Calculated properties

a mean-field microkinetic model on r2SCAN+rVV10//rev-vdW-DF2 (worse than guessing on published processes) run on Rh thermal ALD on Rh(111) with RhH(PF3)4 as the precursor and (CH3)2NNH2 as the co-reactant, doses: 10 Pa for 2 s then 100 Pa for 10 s, with 5 s purges (remark: this model missed its lab check; the slab's lower magnetic state isn't used; unlimited, CVD-like growth from an endless supply of gas, with solid Rh2P favoured; the precursor alone deposits more if its residues can form a compound; not yet steady) finished: net per-cycle Rh growth at 300 °C = 0.19 atoms/nm²